HISS run on C_i near the SiO₂/4H-SiC interface on the polar c-plane faces, 0.6 Å into the amorphous SiO2 from interface 2, the C face, (000-1), of 4H-SiC against SiO2, bonded to 1 C + 2 O at charge +2, bonded to 1 C + 1 H + 1 O + 1 Si at charge -2 (remark: one site in one model; includes a wider rearrangement of the stack; the same calculation in HSE06 missed its lab check) finished: ε(+2/0) − E_VBM, 4H-SiC = 0.71 eV